Computed values

- Ge3N2O3 in Cmcm, No. 63: PBEsol modulus of rigidity (Hill average) 92.25 GPa, VRH Young's modulus 237.2 GPa, Poisson's ratio (Voigt–Reuss–Hill average) 0.286, longitudinal wave velocity of the polycrystalline aggregate 7.357 km s⁻¹, speed of sound (shear waves, polycrystal) 4.029 km s⁻¹
- AuCuPd8 in Cmmm, No. 65: EAM (force field) modulus of rigidity (Hill average) 46.73 GPa, VRH Young's modulus 129.1 GPa, highest phonon frequency at q = 0 for the cell used in the calculation 209.3 1/cm, energy of mixing ΔE_mix (reference states: Pd4Cu and Pd4Au, both in space group I4/mmm) -13.59 meV atom⁻¹, Poisson's ratio (Voigt–Reuss–Hill average) 0.382, longitudinal wave velocity of the polycrystalline aggregate 4.409 km s⁻¹
- InSc8 in I4/mmm, No. 139: PET-OMat-S (machine-learned potential) modulus of rigidity (Hill average) 23.86 GPa, VRH Young's modulus 62.48 GPa, elastic modulus C11 93.11 GPa, elastic modulus C12 24.94 GPa, elastic modulus C13 45.83 GPa, elastic modulus C33 71.34 GPa
- Y2Sc2O in P4/mmm: MACE-MPA-0 (machine-learned potential) modulus of rigidity (Hill average) 46.94 GPa, VRH Young's modulus 116.4 GPa, elastic modulus C11 116.2 GPa, elastic modulus C12 49.52 GPa, elastic modulus C13 57.54 GPa, elastic modulus C33 111.1 GPa
- ZnHgCdMgS4 in Pm, No. 6: MACE-MPA-0 (machine-learned potential) modulus of rigidity (Hill average) 19.19 GPa, VRH Young's modulus 51.59 GPa, Poisson's ratio (Voigt–Reuss–Hill average) 0.344, longitudinal wave velocity of the polycrystalline aggregate 4.198 km s⁻¹, speed of sound (shear waves, polycrystal) 2.047 km s⁻¹, Debye characteristic temperature from elastic data 237.2 K
- Ir2LaSiAs in I4mm, No. 107: PET-OMAD-S (machine-learned potential) modulus of rigidity (Hill average) 83.76 GPa, VRH Young's modulus 211.6 GPa, elastic modulus C11 268.4 GPa, elastic modulus C12 112.9 GPa, elastic modulus C13 91.86 GPa, elastic modulus C33 220.4 GPa
- NiVSrAs2 in I-4m2, No. 119: MACE-MPA-0 (machine-learned potential) modulus of rigidity (Hill average) 27.64 GPa, VRH Young's modulus 71.83 GPa, elastic modulus C11 106.6 GPa, elastic modulus C12 40.10 GPa, elastic modulus C13 43.79 GPa, elastic modulus C33 75.46 GPa
- GaAgSc in Imm2, No. 44: PET-OMat-S (machine-learned potential) modulus of rigidity (Hill average) 42.87 GPa, VRH Young's modulus 109.6 GPa, Poisson's ratio (Voigt–Reuss–Hill average) 0.278, longitudinal wave velocity of the polycrystalline aggregate 4.628 km s⁻¹, speed of sound (shear waves, polycrystal) 2.566 km s⁻¹, Debye characteristic temperature from elastic data 319.4 K
- CoCr3 in Pmmm, No. 47: MEAM (force field) modulus of rigidity (Hill average) 39.20 GPa, VRH Young's modulus 110.1 GPa, Poisson's ratio (Voigt–Reuss–Hill average) 0.404, longitudinal wave velocity of the polycrystalline aggregate 5.654 km s⁻¹, speed of sound (shear waves, polycrystal) 2.268 km s⁻¹, Debye characteristic temperature from elastic data 336.8 K
- CdZrPbO5 in P-1: SevenNet-0 (machine-learned potential) modulus of rigidity (Hill average) 38.42 GPa, VRH Young's modulus 104.4 GPa, Poisson's ratio (Voigt–Reuss–Hill average) 0.359, longitudinal wave velocity of the polycrystalline aggregate 4.976 km s⁻¹, speed of sound (shear waves, polycrystal) 2.334 km s⁻¹, Debye characteristic temperature from elastic data 321.2 K
- NbCa5O6 in C2/m, No. 12: SevenNet-l3i5 (machine-learned potential) modulus of rigidity (Hill average) 51.62 GPa, VRH Young's modulus 135.2 GPa, Poisson's ratio (Voigt–Reuss–Hill average) 0.309, longitudinal wave velocity of the polycrystalline aggregate 6.857 km s⁻¹, speed of sound (shear waves, polycrystal) 3.603 km s⁻¹, Debye characteristic temperature from elastic data 503.2 K
- InTl2ScCl6 in R3, No. 146: MACE-MPA-0 (machine-learned potential) modulus of rigidity (Hill average) 4.96 GPa, VRH Young's modulus 13.38 GPa, elastic modulus C11 25.41 GPa, elastic modulus C12 16.54 GPa, elastic modulus C13 10.81 GPa, elastic modulus C33 14.70 GPa